Simulation summary

[r²SCAN] CaSnTeO6 (P312), (0001) surface (remark: may be polar): surface energy = 2.11 J/m2
[the study of adsorption in HSE06+D4 (starting from r²SCAN's structures)] zinc beryllium oxide ZnBeO₂ (I4̄2d), (110)-oriented surface: adsorption energy of H by HSE06+D4 = 0.807 eV